Calculations on the transition state of the gas-phase abstraction Ni(tmeda)Cl2 + NH2 → Ni(CH3N(CH3)CH2CHN(CH3)CH3)Cl2 + NH3 (doublet path; tmeda: tetramethylethylenediamine) with ωB97X-D3(BJ) (remark: spin-contaminated) yield an imag. freq. (abs. value) of 1057 cm-1, a length of the extra nickel-nitrogen bond connecting the two reaction partners of 1.91 Å, a Ni–N Mayer BO (additional inter-reactant bond) of 0.58, a sum of Hirshfeld atomic charges Σq over the fragment from reactant 1 of -0.09 e and a fragment spin population of reactant 1 of 0.50. With r²SCAN, we obtain for a Sr_C center in cubic diamond (C) (net charge: +1, number of unpaired electrons: 3) a Sr–C interatomic distance (3 closest C neighbours) of 2.04 Å, a harmonic strontium–carbon stretch constant for the 3 closest carbon atoms of 20.1 eV/Å², a Sr–C distance (4th nearest C atom) of 2.06 Å and a bond-stretching force constant k between Sr and its 4th closest C atom of 23.2 eV/Å². With RPBE//r2SCAN+rVV10, we obtain for the reaction O-Ta(NMe2)4* + H2 → O-TaH(NMe2)3* + HNMe2 (co-reactant's ligand exchange; following O-H* + Ta(NMe2)5 → O-Ta(NMe2)4* + HNMe2; the grafted Ta is bonded to one O of the surface) on α-cristobalite SiO2(101) with 4.9 single silanols per nm² (1.63 nm² cell) (remark: r2SCAN+rVV10 missed its lab check on barriers) an activation energy from the adsorbed state of 1.01 eV, an ETS relative to the separated reactants of 1.07 eV, a reverse barrier height measured from the adsorbed product state of 0.93 eV and an overall energy barrier including desorption (largest rise from any state to a subsequent one) of 1.07 eV. Calculations on the transition state for the protolysis reaction Al(CH3)2Cl + HN(CH3)2 → Al(N(CH3)2)(CH3)Cl + CH4 in the gas phase (on the S = 0 spin surface) with ωB97X-D3(BJ) yield a r(Al–C) for the bond being broken of 2.16 Å, a MBO(Al–C) for the breaking bond of 0.60, a r(H–N) for the bond being broken of 1.38 Å, a MBO(H–N) for the breaking bond of 0.32, an Al-N distance (forming bond) of 1.89 Å and a BO_Mayer(Al–N) of the forming bond of 0.70. With r²SCAN, we obtain for an O atom (bonded to 3 In; 3.89 Å from the defect) at interstitial H (charge -1; as a hydroxyl; nearest metals In at 2.5 Å, In at 2.7 Å, In at 2.8 Å, Ga at 2.8 Å and Ga at 2.9 Å) in non-crystalline In–Ga–Zn oxide with [In]:[Ga]:[Zn] = 10:1:1 (remark: not checked against measurements; a learned potential made the glass; it may ionize in a larger cell; metals trap two of the electrons, and in HSE06 such forms are almost never as stable as charge +1; without the cell's charged background, about 0.2 eV higher per unit of positive charge; with the core hole its sign may differ) an O 1s XPS binding energy shift (initial-state approximation) referenced to the mean of all O sites in the defect-free film of -0.70 eV and an O 1s binding energy shift in the initial-state approximation, relative to the same atom without the defect of -0.13 eV. With harmonic transition-state theory on optB88-vdW//rev-vdW-DF2, we obtain for Al(CH3)2Cl* → Al(CH3)Cl* + CH3* on the Al/Sc-terminated Al3Sc(111) surface with 16.4 preadsorbed Al atoms/nm² (supercell area of 1.16 nm²) (remark: the same calculation in rev-vdW-DF2 missed its lab check on clean surfaces' barriers; the surface itself rearranges; an adsorbed state may be short-lived; the saddle has no imaginary mode on a rigid slab; may be too fast, as any rise to the separated fragments isn't counted) a log10(k1/s⁻¹), forward step, T = 200 °C of 9.4, a log10(k1/s⁻¹), forward step, T = 300 °C of 9.8 and a log10(k1/s⁻¹), forward step, T = 400 °C of 10.1. Calculations on cleavage on the (111) plane of Ge (Fd-3m) with r²SCAN (remark: this method missed its lab check; leaves out plastic flow and lattice trapping) yield a Griffith fracture toughness K_Ic of 0.56 MPa m^0.5. With r²SCAN, we obtain for ZnO (#186) (B4 structure, uniaxial strain εzz with z ⊥ (11-20), εxx = εyy = 0) a stiffness of the softest long-wavelength acoustic mode at a tensile strain of 12% of 38.9 GPa and a stiffness of the softest long-wavelength acoustic mode at a tensile strain of 18% of 29.1 GPa. Calculations on the cleavage of the Si–O bond in the Sn silicate model cluster SiF3-OSn(OH)3 by aqueous HF in the presence of H3O⁺ (associative route in 1 M pre-associated etchant with 3 extra explicit solvent waters) with ωB97M-V/SMD//B3LYP-D4 (remark: this method missed its lab check; includes the metal's uptake of water; the metal may hold too few waters; forms with a further bridge, which can be much lower, were left out) yield an electronic energy of INT3 (adduct) relative to the separated reactants of -170.4 kJ/mol, an electronic energy of the fourth transition state relative to the separated reactants (Si-O breaks and H transfer) of -138.2 kJ/mol and an electronic energy ΔE of the product complex referenced to the free reactants of -150.6 kJ/mol. Calculations on an In atom (bonded to 5 O; 3.10 Å from the defect) at an O vacancy (charge +2; the missing O was bonded to 1 In, 1 Ga and 1 Zn; nearest metals Zn at 2.7 Å, Zn at 2.7 Å, Ga at 2.8 Å, In at 3.1 Å and Ga at 3.6 Å) in non-crystalline In–Ga–Zn oxide with [In]:[Ga]:[Zn] = 2:1:2 with HSE06 on r2SCAN geometries (remark: such values missed their lab check, which had only other elements; a learned potential made the glass; includes a lasting rearrangement of the glass) yield a ¹¹⁵In nuclear quadrupole coupling constant (C_Q) of 263 MHz. With GGA-PBEsol, we obtain for Ga/Mo co-substituted rutile TiO2 (2 Ga and 1 Mo per 16 f.u., each replacing one Ti) (lowest-energy configuration found, relaxed to zero stress, space group Cm) (remark: not checked against measurements) a min. optical phonon freq. at Γ (48 atoms/cell, no NAC) of 48 cm-1 and a maximum optical phonon frequency at Γ (48-atom cell, LO–TO splitting neglected) of 835 cm-1. Calculations on a Zn atom (bonded to 4 O at 1.91 to 2.16 Å) in a-In-Zn-O (cation ratio In:Zn = 1:1) (melt-quench model no. 7, without defects) with r²SCAN (remark: such values missed their lab check; a learned potential made the glass) yield a ⁶⁷Zn NQCC (C_Q) of 24.7 MHz and an electric field gradient asymmetry parameter of 0.73. Calculations on gaseous Hf(CF3)(NMe2)3 (name: tris(dimethylamido)(trifluoromethyl)hafnium) with ωB97M-V//ωB97X-D3(BJ) (remark: the ion is at best metastable) yield a hafnium 5d content of the orbital containing the added electron in the relaxed negative ion of 66 %, a hafnium 6s content of the orbital containing the added electron in the relaxed negative ion of 19 %, a contribution from outside the free atoms' occupied shells to the extra electron's orbital in the optimised anion of 5 % and an RMS radius of the excess-electron orbital in the relaxed anion of 1.9 Å. Calculations on an O atom (bonded to 2 In and 1 Ga; 3.60 Å from the defect) at an O vacancy (charge 0; the missing O was bonded to 3 In; nearest metals In at 1.6 Å, In at 1.8 Å, In at 2.3 Å, Ga at 3.6 Å and In at 3.8 Å) in a-In-Ga-O (cation ratio In:Ga = 3:1) with LAK on r2SCAN geometries (remark: such values missed their lab check; a learned potential made the glass) yield a C_Q (e²qQ/h) of ¹⁷O of 3.77 MHz. Calculations on the etch step (*Ge)(*Si)(*SiF)GeF + F2(g) → (*Ge)(*SiF)GeF2 + *SiF (F2 breaking the Ge-Si back bond) on F-terminated Si0.5Ge0.5(100)-(2×1) with one F per dimer atom (at the Ge initially bonded to F (1.75 Å), Si (2.40 Å), Si (2.47 Å) and Ge (2.44 Å), breaking its 2.40 Å bond, 1.22 nm² cell) with r2SCAN+rVV10 (remark: one random arrangement of the alloy) yield a Ge–F distance of the newly created bond at the product geometry of 1.73 Å and a Si–F distance of the newly created bond at the product geometry of 1.63 Å. Calculations on the reaction Si3H8* → SiH3SiHSiH3* + H* on Co/Si-terminated CoSi(100) precovered with 8.5 Cl per nm² (1.17 nm² cell) with rev-vdW-DF2 (remark: the surface itself rearranges; the layer rearranges into a higher form than its reference, and a lower one may exist; the barrier may be too low, as DFT didn't follow the whole path) yield a Si-H bond length in the transition state (breaking bond) of 2.30 Å, a magnitude of the imaginary frequency at the transition state in the rigid-slab approximation of 412 cm-1, a Bader charge on the adsorbate in the transition state (net) of 0.03 e and a ΔE_ZPE‡ for the forward reaction of -0.03 eV. With HSE06 ΔSCF on r2SCAN+rVV10 geometries, we obtain for a Cl atom (bonded to Hf; one of 2 alike) of intact adsorbed HfCl4 on aminated monoclinic HfO2(001), with 3.8 bridging NH2 and 3.8 bridging OH per nm² (coverage 0.95 per nm²) (remark: its lab check passed, but had no case like this; the surface is metastable, as it has a lower form) a binding energy Eb of the chlorine 2p3/2 level with respect to the vacuum level of the surface without adsorbates (calibrated to one measured line) of 203.15 eV. With r2SCAN+rVV10, we obtain for a polar o-phase (Pca21) ZrO2 (111) layer between two grounded Au (111) contacts (single-domain slab with 6 cation planes, fcc gold strained to fit it, atomically abrupt interfaces, polarization measured from the cubic fluorite structure) (remark: this method missed its lab check; the electrode is strained by up to 6.8%; an electrode reconstructed; includes any change in the interface's bonding) a change in electron Schottky barrier height on polarization reversal (P away from minus toward the electrode) of 0.31 eV and an effective screening length of the electrodes of 0.051 Å. With DD-r2SCAN, we obtain for an Al_Zr center in ordered Hf0.5Zr0.5O2 (#7) (spin-polarized, total moment 1 μB at charge state 0 and 0 μB at charge state -1) (remark: the same atoms are lower as another defect; the host also self-traps holes; such values missed their lab check) a vertical emission energy for radiative capture of a hole by the defect in charge state -1 of 0.09 eV and a vertical optical ionization energy, hole to the valence band, initial charge state 0 of 3.01 eV. With RPBE on rescaled r2SCAN geometries, we obtain for a freestanding (110) thin film (t = 1.27 nm) of TiAl (#123) (9 atomic layers thick, Al-terminated on both sides, indices refer to the four-atom unit cell) (remark: not checked against measurements) an excess energy with respect to bulk at 0 K with metallic aluminum as the reference for surplus atoms of 0.185 eV/atom and a nominal-area surface energy γ (0 K, excess atoms at the chemical potential of bulk Al metal) of 1.14 J/m2. Calculations on Cu on B's site in BN (F-43m) (charge -1, spin 1/2, about Cs symmetry, nucleus: N with 3 B at 1.49 to 1.51 Å and 1 Cu at 1.81 Å, 1.81 Å from the atom with the most spin) with HSE yield a site-projected net spin of p character (PAW sphere) of 0.067 electrons. Calculations on the band of the symmetric Ir-O stretch of O bonded to C and Ir (mixed with the C-C stretch of CH3 bonded to C; one mode per cell) at the reacting site after the step Si-H* + Ir(acac)3 → Si-Ir(acac)2* + Hacac on Si(100)-(2×1) with the dangling bond of each dimer atom saturated by H (1.2 nm² surface cell) with r2SCAN+rVV10 (remark: the product may have lower forms) yield a harmonic wavenumber of 483 cm-1 and a harmonic wavenumber with deuterium substituted for hydrogen of 460 cm-1. Calculations on Ni(acac)2 adsorbed on Ni/Si-terminated NiSi(111) precovered with 7.8 Ni per nm² (1.54 nm² cell, acac: acetylacetonate) with rev-vdW-DF2 yield a longest intra-adsorbate C-O bond length of 1.36 Å. With ωB97M-V//ωB97X-D3(BJ), we obtain for the reactant complex of the gas-phase protolysis Mo(N(CH3)2)4 + HCOOH → Mo(N(CH3)2)3(HCOO) + HN(CH3)2 (singlet) (remark: not checked against measurements) a ΔH(298 K) relative to separated reactants of -39.6 kJ/mol. With HSE, we obtain for an Au_Ti center in rutile TiO2 (#136) (N↑ − N↓ equivalent to 1 μB at q = -2 and 0 μB at q = -3, higher-lying local minimum at q = -2) (remark: depends on the cell's size; the host also self-traps holes; a lower state was found; such energies were too low in their lab check) a vertical emission energy for radiative capture of a hole by the defect in charge state -3 of 1.76 eV and a vertical optical ionization energy, hole to the valence band, initial charge state -2 of 3.21 eV. Calculations on BaZrO3 (#221) (cubic perovskite, [100] uniaxial-stress tensile loading, transverse and shear stresses relaxed) with r²SCAN (remark: past the first instability in r2SCAN; on a coarse k-mesh that may miss the band edges) yield an Eg at the highest stress reached with r2SCAN of 3.09 eV. With PBEsol on r2SCAN geometries, we obtain for rhodium interstitial in amorphous In2O3 (ensemble mean over amorphous models, lowest-energy site in each) (remark: not checked against measurements; a learned potential made the glass; charge or spin leaves the guest in some cells; this method may prefer other sites; a charge between them is left out, as it didn't stay on the guest; inside a band) a charge-state transition level (-/3+) referenced to the VBM of 1.10 eV. Calculations on a V_O–NH complex near the o-Hf0.5Zr0.5O2(100)/a-Al2O3 interface (within non-crystalline Al2O3, 0.0 Å from interface no. 1) with HSE (remark: one site in one model; the passivant doesn't stay bonded at the defect) yield an integrated spin density in charge state +4 of 0.00 μ_B. Calculations on an ordered monolayer of the amine C12H27N (R-NH2 → RNH2*, R = dodecyl) on clean rutile GeO2(110) (molecular coverage 4.2 nm⁻², 3 per periodic cell) with optB88-vdW on rev-vdW-DF2 geometries (remark: not checked against measurements; sensitive to the slab's thickness; not every molecule is bonded to the surface) yield a reaction energy per molecule relative to the uncoated surface and gas-phase molecules (negative = favorable) of -2.77 eV. Calculations on the reaction Rh(chd)* → Rh(cyclo[CH2CHCHCHCHCH])* + H* on Rh(211) (chd: 1,3-cyclohexadiene) with harmonic transition-state theory on optB88-vdW//rev-vdW-DF2 (remark: the same calculation in rev-vdW-DF2 missed its lab check on barriers; an adsorbate's ring lies on the surface, and has nearly left its metal) yield a log10 of the reverse rate constant in s⁻¹ at 300 °C, per site at unit coverages of 6.5. With LAK on r2SCAN geometries, we obtain for an O atom (bonded to 1 In and 3 Zn; to 4 Zn without the defect; 3.55 Å from the defect) at an O vacancy (charge +2; the missing O was bonded to 1 Ga and 2 Zn; nearest metals Zn at 2.0 Å, Ga at 2.4 Å, Zn at 2.7 Å, Zn at 2.8 Å and Ga at 3.3 Å) in non-crystalline In–Ga–Zn oxide with [In]:[Ga]:[Zn] = 2:1:3 (remark: such values missed their lab check; a learned potential made the glass; includes a lasting rearrangement of the glass) a C_Q (e²qQ/h) of ¹⁷O of 2.99 MHz. With PW6B95-D3(BJ)//ωB97X-D3(BJ), we obtain for the gas-phase protolysis MoCp2Cl2 + N2H4 → Mo(NH2NH)CpCl2 + CpH (remark: the same calculation in ωB97M-V missed its lab check on activation energies; a far lower saddle may exist) an enthalpy of the transition state at 298 K relative to the separated reactants for step 2 of 2 on the triplet pathway of 92.3 kJ/mol.